{"formula": "the reaction BH2OC(CH3)(CHC(CH3)(O))* → acac* + BH2* on Ir(100)", "case": "acac: acetylacetonate", "xc": "rev-vdW-DF2", "remark": "this method missed its lab check; the barrier may be far too high, as the path may not begin at the reactant's lowest pose; a reactant or product has no intact minimum; further bonds break past the saddle", "energy of the transition state relative to the gas-phase reactant [eV]": -0.98}
{"formula": "the reaction CH3OH* → CH3O* + H* on Rh(111) precovered with 1.3 hfac per nm²", "case": "1.57 nm² cell, hfac: hexafluoroacetylacetonate", "xc": "RPBE//rev-vdW-DF2", "remark": "the barrier may be too high, as the path starts above the reactants' lowest state; any barrier to entering the layer is left out", "energy of the transition state relative to the gas-phase reactant [eV]": 0.99}
{"formula": "dissociation of adsorbed CH3OH into adsorbed CH3O and H on (CH3)3CN-precovered Mo(321) (3.0 (CH3)3CN per nm²)", "case": "periodic surface cell of 1.67 square nanometres", "xc": "RPBE//rev-vdW-DF2", "remark": "the layer has a lower arrangement that the search missed; the search may have missed a lower arrangement of the layer; any barrier to entering the layer is left out", "energy of the transition state relative to the gas-phase reactant [eV]": 0.44}
{"formula": "dissociation of adsorbed CH3OH into adsorbed CH2OH and H on PF3-precovered Ru(0001) (2.9 PF3 per nm²)", "case": "periodic surface cell of 1.02 square nanometres", "xc": "r2SCAN+rVV10//rev-vdW-DF2", "remark": "the same calculation in rev-vdW-DF2 missed its lab check on clean surfaces' barriers; any barrier to entering the layer is left out", "energy of the transition state relative to the gas-phase reactant [eV]": -0.38}